With r²SCAN, we obtain for strontium rhodium silver antimonide (Sr2Rh4AgSb3) (P-4m2, #115) an occupation n_4d per Rh atom of 8.6, a centroid of the occupied Rh 4d PDOS (E_F = 0) of -2.37 eV, an occupation n_4d per Ag atom of 9.8, a centroid of the occupied Ag 4d PDOS (E_F = 0) of -4.83 eV, an occupation n_5s per Sb atom of 1.6 and a centroid of the occupied Sb 5s PDOS (E_F = 0) of -10.19 eV.

Calculations on Al1 Cu2 Hf2 In1 Pd2 (P-4m2, #115) with r²SCAN yield an occupation n_5d per Hf atom of 3.1, a centroid of the occupied Hf 5d PDOS (E_F = 0) of -2.68 eV, an occupation n_4d per Pd atom of 9.2, a centroid of the occupied Pd 4d PDOS (E_F = 0) of -3.89 eV, an occupation n_3d per Cu atom of 9.7 and a centroid of the occupied Cu 3d PDOS (E_F = 0) of -3.41 eV.

With r²SCAN, we obtain for calcium actinium aluminum oxide (CaAcAl3O7) (Cmm2, #35) an occupation n_3p per Al atom of 0.7, an occupied Al 3p band centre relative to the VBM of -2.92 eV, an occupation n_6d per Ac atom of 1.0, an occupied Ac 6d band centre relative to the VBM of -2.18 eV, an occupation n_5f per Ac atom of 0.4 and an occupied Ac 5f band centre relative to the VBM of -1.83 eV.

With r²SCAN, we obtain for tantalum manganese silicide (Ta4Mn2Si5) (Ibam, #72) an occupation n_5d per Ta atom of 4.3, a centroid of the occupied Ta 5d PDOS (E_F = 0) of -3.05 eV, an occupation n_3d per Mn atom of 5.9, a centroid of the occupied Mn 3d PDOS (E_F = 0) of -2.57 eV, an occupation n_3p per Si atom of 2.9 and a centroid of the occupied Si 3p PDOS (E_F = 0) of -4.40 eV.

With r2SCAN+rVV10, we obtain for Cs2ScGaTe4 (Fddd) an occupation n_5p per Cs atom of 6.0, an occupied Cs 5p band centre relative to the VBM of -8.52 eV, an occupation n_3d per Sc atom of 1.7, an occupied Sc 3d band centre relative to the VBM of -1.50 eV, an occupation n_4s per Ga atom of 1.1 and an occupied Ga 4s band centre relative to the VBM of -6.87 eV.

Calculations on LaMnRuSi2 (I-4m2) with r²SCAN yield an occupation n_5d per La atom of 2.3, a centroid of the occupied La 5d PDOS (E_F = 0) of -2.69 eV, an occupation n_4f per La atom of 0.2, a centroid of the occupied La 4f PDOS (E_F = 0) of -2.01 eV, an occupation n_3d per Mn atom of 5.7 and a centroid of the occupied Mn 3d PDOS (E_F = 0) of -2.84 eV.

With r2SCAN+rVV10, we obtain for francium mercury tin sulfide (Fr2Hg3Sn2S8) (P-1, #2) an occupation n_5d per Hg atom of 9.9, an occupied Hg 5d band centre relative to the VBM of -6.18 eV, an occupation n_5s per Sn atom of 1.2, an occupied Sn 5s band centre relative to the VBM of -8.06 eV, an occupation n_5p per Sn atom of 2.0 and an occupation n_3p per S atom of 4.8.

Calculations on indium zirconium telluride (InZrTe) (P4/nmm, #129) with r²SCAN yield an occupation n_5s per In atom of 1.1, a centroid of the occupied In 5s PDOS (E_F = 0) of -5.56 eV, an occupation n_5p per In atom of 2.2, a centroid of the occupied In 5p PDOS (E_F = 0) of -2.64 eV, an occupation n_4d per Zr atom of 3.1 and a centroid of the occupied Zr 4d PDOS (E_F = 0) of -2.04 eV.

Calculations on lanthanum yttrium carbide (LaY2C6) (C2/m, #12) with r²SCAN yield an occupation n_5d per La atom of 1.8, a centroid of the occupied La 5d PDOS (E_F = 0) of -3.80 eV, an occupation n_4f per La atom of 0.2, a centroid of the occupied La 4f PDOS (E_F = 0) of -2.66 eV, an occupation n_4d per Y atom of 1.7 and a centroid of the occupied Y 4d PDOS (E_F = 0) of -4.19 eV.

Calculations on EuH2 (europium(II) hydride) (Pnma, #62) with r²SCAN yield an occupation n_5d per Eu atom of 1.4, an occupied Eu 5d band centre relative to the VBM of -4.03 eV, an occupation n_4f per Eu atom of 6.9, an occupied Eu 4f band centre relative to the VBM of -0.20 eV, an occupation n_1s per H atom of 1.1 and an occupied H 1s band centre relative to the VBM of -4.18 eV.

Calculations on barium iridium germanide (BaIrGe3) (I4mm, #107) with r²SCAN yield an occupation n_5p per Ba atom of 5.9, a centroid of the occupied Ba 5p PDOS (E_F = 0) of -13.03 eV, an occupation n_5d per Ir atom of 8.2, a centroid of the occupied Ir 5d PDOS (E_F = 0) of -2.78 eV, an occupation n_4s per Ge atom of 1.6 and a centroid of the occupied Ge 4s PDOS (E_F = 0) of -8.26 eV.

Calculations on intermetallic Zr2Ni5Rh (Pbam, #55) with r²SCAN yield an occupation n_4d per Zr atom of 3.2, a centroid of the occupied Zr 4d PDOS (E_F = 0) of -3.01 eV, an occupation n_3d per Ni atom of 8.8, a centroid of the occupied Ni 3d PDOS (E_F = 0) of -1.81 eV, an occupation n_4d per Rh atom of 8.4 and a centroid of the occupied Rh 4d PDOS (E_F = 0) of -2.84 eV.

With r²SCAN, we obtain for intermetallic Sc4Co3Pt (Pmmm, #47) an occupation n_3d per Sc atom of 2.0, a centroid of the occupied Sc 3d PDOS (E_F = 0) of -1.93 eV, an occupation n_3d per Co atom of 7.9, a centroid of the occupied Co 3d PDOS (E_F = 0) of -1.74 eV, an occupation n_5d per Pt atom of 9.0 and a centroid of the occupied Pt 5d PDOS (E_F = 0) of -3.92 eV.

Calculations on intermetallic CaAg8Ga4 (I4/mmm, #139) with r²SCAN yield an occupation n_4d per Ag atom of 9.8, a centroid of the occupied Ag 4d PDOS (E_F = 0) of -5.23 eV, an occupation n_4s per Ga atom of 1.2, a centroid of the occupied Ga 4s PDOS (E_F = 0) of -7.03 eV, an occupation n_4p per Ga atom of 2.8 and a centroid of the occupied Ga 4p PDOS (E_F = 0) of -3.52 eV.

Calculations on Fe1 O7 P2 (P21, #4) with r2SCAN+U yield an occupation n_3d per Fe atom of 5.6, an occupied Fe 3d band centre relative to the VBM of -5.49 eV, an occupation n_3p per P atom of 1.0, an occupied P 3p band centre relative to the VBM of -5.10 eV, an occupation n_2p per O atom of 5.0 and an occupied O 2p band centre relative to the VBM of -2.81 eV.

Calculations on NaScGe2O6 (C2/c) with r²SCAN yield an occupation n_3d per Sc atom of 1.2, an occupied Sc 3d band centre relative to the VBM of -2.34 eV, an occupation n_4s per Ge atom of 0.5, an occupied Ge 4s band centre relative to the VBM of -6.90 eV, an occupation n_4p per Ge atom of 1.0 and an occupied Ge 4p band centre relative to the VBM of -3.72 eV.

With r²SCAN, we obtain for LiAcTeO5 (C2/c) an occupation n_6d per Ac atom of 1.0, an occupied Ac 6d band centre relative to the VBM of -2.38 eV, an occupation n_5f per Ac atom of 0.4, an occupied Ac 5f band centre relative to the VBM of -1.93 eV, an occupation n_5s per Te atom of 0.7 and an occupied Te 5s band centre relative to the VBM of -9.14 eV.

Calculations on hafnium silver silicide (HfAgSi) (P-6m2, #187) with r²SCAN yield an occupation n_5d per Hf atom of 3.3, a centroid of the occupied Hf 5d PDOS (E_F = 0) of -2.80 eV, an occupation n_4d per Ag atom of 9.6, a centroid of the occupied Ag 4d PDOS (E_F = 0) of -6.39 eV, an occupation n_3p per Si atom of 3.1 and a centroid of the occupied Si 3p PDOS (E_F = 0) of -4.04 eV.

With r2SCAN+rVV10, we obtain for C14H20N2O3 (C2) an occupation n_2p per C atom of 2.8, an occupied C 2p band centre relative to the VBM of -4.69 eV, an occupation n_1s per H atom of 0.7, an occupied H 1s band centre relative to the VBM of -5.36 eV, an occupation n_2p per O atom of 4.6 and an occupied O 2p band centre relative to the VBM of -3.68 eV.

With r²SCAN, we obtain for yttrium zirconium aluminum nitride (Y2Zr4Al3N3) (C2/c, #15) an occupation n_2p per N atom of 4.0 and a centroid of the occupied N 2p PDOS (E_F = 0) of -4.85 eV.

Calculations on Ag3 Br2 F6 Sn1 (C2/m, #12) with r²SCAN yield an occupation n_4p per Br atom of 5.4, a centroid of the occupied Br 4p PDOS (E_F = 0) of -2.40 eV, an occupation n_2p per F atom of 5.6 and a centroid of the occupied F 2p PDOS (E_F = 0) of -3.90 eV.

With r²SCAN, we obtain for rubidium lithium yttrium fluoride (Rb2LiYF6) (Fm-3m, #225) an occupation n_4p per Rb atom of 5.9, an occupied Rb 4p band centre relative to the VBM of -6.71 eV, an occupation n_4d per Y atom of 1.1, an occupied Y 4d band centre relative to the VBM of -1.41 eV, an occupation n_2p per F atom of 5.7 and an occupied F 2p band centre relative to the VBM of -0.78 eV.

With r²SCAN, we obtain for intermetallic HfIrGa2 (Cmcm, #63) an occupation n_4p per Ga atom of 2.3 and a centroid of the occupied Ga 4p PDOS (E_F = 0) of -3.76 eV.

With r²SCAN, we obtain for CaCo2B2N (I4/mmm) an occupation n_3d per Co atom of 7.8, a centroid of the occupied Co 3d PDOS (E_F = 0) of -2.10 eV, an occupation n_2p per B atom of 2.4, a centroid of the occupied B 2p PDOS (E_F = 0) of -4.46 eV, an occupation n_2p per N atom of 4.3 and a centroid of the occupied N 2p PDOS (E_F = 0) of -5.80 eV.

Calculations on thallium nickel uranium sulfide (TlNiUS3) (Cmcm, #63) with r²SCAN yield an occupation n_5f per U atom of 2.9, a centroid of the occupied U 5f PDOS (E_F = 0) of -0.99 eV, an occupation n_3p per S atom of 4.4 and a centroid of the occupied S 3p PDOS (E_F = 0) of -3.70 eV.

Calculations on strontium indium rhodium oxide (Sr2InRh3O8) (R3m, #160) with r²SCAN yield an occupation n_2p per O atom of 5.0 and an occupied O 2p band centre relative to the VBM of -4.20 eV.

Calculations on Co2 Ir1 Ru1 Ta2 Zn2 (P-4m2, #115) with r²SCAN yield an occupation n_5d per Ta atom of 4.1, a centroid of the occupied Ta 5d PDOS (E_F = 0) of -3.17 eV, an occupation n_3d per Co atom of 7.9, a centroid of the occupied Co 3d PDOS (E_F = 0) of -2.17 eV, an occupation n_4d per Ru atom of 7.6 and a centroid of the occupied Ru 4d PDOS (E_F = 0) of -2.70 eV.

Calculations on Ca2Cu(PO4)2 (C2/m) with r2SCAN+U yield an occupation n_3d per Cu atom of 9.2, an occupied Cu 3d band centre relative to the VBM of -3.33 eV, an occupation n_3p per P atom of 1.0, an occupied P 3p band centre relative to the VBM of -5.01 eV, an occupation n_2p per O atom of 5.1 and an occupied O 2p band centre relative to the VBM of -2.81 eV.

Calculations on DyMo6Se8 (R-3) with r²SCAN yield an occupation n_5d per Dy atom of 1.7, an occupation n_4d per Mo atom of 5.2, a centroid of the occupied Mo 4d PDOS (E_F = 0) of -2.46 eV, an occupation n_4p per Se atom of 4.4 and a centroid of the occupied Se 4p PDOS (E_F = 0) of -3.58 eV.

With r²SCAN, we obtain for intermetallic BaPtGa3 (Cmcm, #63) an occupation n_5p per Ba atom of 5.9, a centroid of the occupied Ba 5p PDOS (E_F = 0) of -13.16 eV, an occupation n_5d per Pt atom of 9.1, a centroid of the occupied Pt 5d PDOS (E_F = 0) of -3.27 eV, an occupation n_4s per Ga atom of 1.2 and a centroid of the occupied Ga 4s PDOS (E_F = 0) of -6.05 eV.

With r2SCAN+rVV10, we obtain for Mg2 Se4 Si1 (I-42m, #121) an occupation n_3p per Si atom of 2.3, an occupation n_4p per Se atom of 4.9 and an occupied Se 4p band centre relative to the VBM of -1.81 eV.

Calculations on In1 O3 Si1 (P-31m, #162) with r²SCAN yield an occupation n_5s per In atom of 0.8, an occupied In 5s band centre relative to the VBM of -4.27 eV, an occupation n_5p per In atom of 1.0, an occupied In 5p band centre relative to the VBM of -2.60 eV, an occupation n_3p per Si atom of 0.9 and an occupied Si 3p band centre relative to the VBM of -5.08 eV.